Computed values

compound  case  functional  remark  result
Si-Si scission by H2O(l) (Si model cluster: Si(SiH3)F2-SiH3)  3 further explicit waters, in pure water, an alternative to the lowest path found, associative path  ωB97M-V/C-PCM//B3LYP-D4  this method missed its lab check  Gibbs free energy barrier at 25 °C (largest rise from the reactants or any preceding minimum) 96.1 kJ mol⁻¹
NH3-assisted hydrolysis of the Ti–O bond in the TiO2 cluster model Ti(OH)3-OTi(OH)3 in aqueous solution  3 further explicit waters, etchant at 1 mol/L, hydrolysis  ωB97M-V/C-PCM//B3LYP-D4  this method missed its lab check; the metal has fewer neighbors than in many solids, so may react far more easily than its film; the metal may hold too few waters; ωB97M-V's barriers on metals are below measured ones; forms with a further bridge, which can be much lower, were left out  Gibbs free energy barrier at 25 °C (largest rise from the reactants or any preceding minimum) 35.9 kJ mol⁻¹; log10(k_Eyring/s⁻¹) per bond at 25 °C with 1 mol/L etchant 6.5
HF-mediated Si–Ge bond scission in the SiGe model cluster SiH(GeH3)2-GeH3 in water  3 further explicit waters, etchant at 1 mol/L, an alternative to the lowest path found, direct path with no adduct  LC-ωPBE-D3(BJ)/SMD//B3LYP-D4  this method missed its lab check; ωB97M-V's barriers for Ge and SiGe are far above those from measured etch rates  Gibbs free energy barrier at 25 °C (largest rise from the reactants or any preceding minimum) 128.5 kJ mol⁻¹
EDA-assisted Si–Si hydrolysis step in aqueous silicon etching (cluster model SiH(SiH3)2-SiH3)  3 further explicit waters, etchant at 1 mol/L, associative path  ωB97M-V/C-PCM//B3LYP-D4  this method missed its lab check  Gibbs free energy barrier at 25 °C (largest rise from the reactants or any preceding minimum) 82.4 kJ mol⁻¹; log10(k_Eyring/s⁻¹) per bond at 25 °C with 1 mol/L etchant -1.6
Si-O scission by H3PO4(aq) in Si(OH)3-OZr(OH)3 (Zr silicate cluster)  3 further explicit waters, etchant at 1 mol/L, associative path  r²SCAN-D4/SMD//B3LYP-D4  this method missed its lab check; the metal has fewer neighbors than in many solids, so may react far more easily than its film; the metal may hold too few waters; forms with a further bridge, which can be much lower, were left out  Gibbs free energy barrier at 25 °C (largest rise from the reactants or any preceding minimum) 70.2 kJ mol⁻¹; log10(k_Eyring/s⁻¹) per bond at 25 °C with 1 mol/L etchant 0.5
aqueous GeH(GeH3)2-H + OH⁻ reaction (Ge–H scission in a cluster model of Ge)  4 further explicit waters, etchant at 1 mol/L, an alternative to the lowest path found, direct path with no adduct  r²SCAN-D4/SMD//B3LYP-D4  this method missed its lab check; ωB97M-V's barriers for Ge and SiGe are far above those from measured etch rates  Gibbs free energy barrier at 25 °C (largest rise from the reactants or any preceding minimum) 119.6 kJ mol⁻¹
aqueous cleavage of the Hf-N bond of Hf(NH2)3-NHHf(NH2)3 (a cluster model of a nitrogen-rich nitride of Hf) by water  3 further explicit waters, in pure water, hydrolysis  ωB97M-V/C-PCM//B3LYP-D4  this method missed its lab check; the metal has fewer neighbors than in many solids, so may react far more easily than its film; the metal may hold too few waters; ωB97M-V's barriers on metals are below measured ones; forms with a further bridge, which can be much lower, were left out  Gibbs free energy barrier at 25 °C (largest rise from the reactants or any preceding minimum) 64.3 kJ mol⁻¹; log10 of the per-bond transition state theory rate in s⁻¹ at 25 °C in pure H2O 1.5
aqueous oxidation of the Si-As bond of Si(OH)3-AsH2 (a cluster model of arsenic-doped silicon) by H2O2  3 further explicit waters, etchant at 1 mol/L, an alternative to the lowest path found, multistep oxidation  ωB97M-V/C-PCM//B3LYP-D4  this method missed its lab check; probably too high, as this functional overestimates saddles with a long O-O bond  Gibbs free energy barrier at 25 °C (largest rise from the reactants or any preceding minimum) 127.8 kJ mol⁻¹
the aqueous cleavage of the Si-Si bond of SiH3-SiH3 (a cluster model of silicon) by water  3 further explicit waters, in pure water, direct path with no adduct  r²SCAN-D4/SMD//B3LYP-D4  this method missed its lab check  Gibbs free energy barrier at 25 °C (largest rise from the reactants or any preceding minimum) 124.6 kJ mol⁻¹; log10 of the per-bond transition state theory rate in s⁻¹ at 25 °C in pure H2O -9.0
SiH2(NH2)–NHSiH3 + HF reaction in water (Si–N cleavage, cluster model of H-rich nitride or polysilazane)  3 further explicit waters, etchant at 1 mol/L, an alternative to the lowest path found, associative path  ωB97M-V/SMD//B3LYP-D4  this method missed its lab check; ωB97M-V's Si-N barriers are far below those from measured etch rates  Gibbs free energy barrier at 25 °C (largest rise from the reactants or any preceding minimum) 75.9 kJ mol⁻¹
GeH2(GeH3)-GeH3 + NH3 reaction in water (Ge-Ge cleavage, Ge cluster model)  3 further explicit waters, etchant at 1 mol/L, direct path with no adduct  PBE0-D3(BJ)/SMD//B3LYP-D4  this method missed its lab check; ωB97M-V's barriers for Ge and SiGe are far above those from measured etch rates  Gibbs free energy barrier at 25 °C (largest rise from the reactants or any preceding minimum) 152.9 kJ mol⁻¹; log10(k_Eyring/s⁻¹) per bond at 25 °C with 1 mol/L etchant -14.0
the aqueous cleavage of the Ge-O bond of GeCl2(OH)-OGeH3 (a cluster model of GeO2) by H2O2 (keeping its O-O bond)  3 further explicit waters, etchant at 1 mol/L, associative path  PBE0-D3(BJ)/SMD//B3LYP-D4  this method missed its lab check  Gibbs free energy barrier at 25 °C (largest rise from the reactants or any preceding minimum) 56.5 kJ mol⁻¹; log10(k_Eyring/s⁻¹) per bond at 25 °C with 1 mol/L etchant 2.9
the aqueous cleavage of the Ge-Si bond of Ge(SiH3)(OH)2-SiH3 (a cluster model of SiGe) by HO2⁻ (keeping its O-O bond)  3 further explicit waters, etchant at 1 mol/L, an alternative to the lowest path found, associative path  LC-ωPBE-D3(BJ)/SMD//B3LYP-D4  this method missed its lab check; rough, as a constrained structure stands in for a saddle; ωB97M-V's barriers for Ge and SiGe are far above those from measured etch rates  Gibbs free energy barrier at 25 °C (largest rise from the reactants or any preceding minimum) 103.7 kJ mol⁻¹
HF-assisted hydrolysis of the Si–O bond in the SiO2 cluster model Si(OSiH3)F2-OSiH3 in aqueous solution  3 further explicit waters, etchant at 1 mol/L, associative path  r²SCAN-D4/SMD//B3LYP-D4  this method missed its lab check  Gibbs free energy barrier at 25 °C (largest rise from the reactants or any preceding minimum) 53.0 kJ mol⁻¹; log10(k_Eyring/s⁻¹) per bond at 25 °C with 1 mol/L etchant 3.5
aqueous Si-N bond-breaking etch reaction between two HF molecules and the Si(NH2)3-N(SiH3)2 cluster model of SiN_x  3 further explicit waters, etchant at 1 mol/L, its parts already together, associative path  ωB97M-V/C-PCM//B3LYP-D4  this method missed its lab check; probably overstates the barrier, as another protonated group would leave first; another path, with a much lower barrier, may be taken instead; ωB97M-V's Si-N barriers are far below those from measured etch rates  Gibbs free energy barrier at 25 °C (largest rise from the reactants or any preceding minimum) 80.0 kJ mol⁻¹; log10 of the Eyring rate constant per bond (s⁻¹) at 25 °C and 1 M preassociated etchant -1.2
aqueous cleavage of the Si-N bond of Si(OSi(OH)3)(OH)2-NHSiH3 (a cluster model of nitride with silica on it) by H3PO4  3 further explicit waters, etchant at 1 mol/L, associative path  ωB97M-V/C-PCM//B3LYP-D4  this method missed its lab check; ωB97M-V's Si-N barriers are far below those from measured etch rates  Gibbs free energy barrier at 25 °C (largest rise from the reactants or any preceding minimum) 27.8 kJ mol⁻¹; log10(k_Eyring/s⁻¹) per bond at 25 °C with 1 mol/L etchant 7.9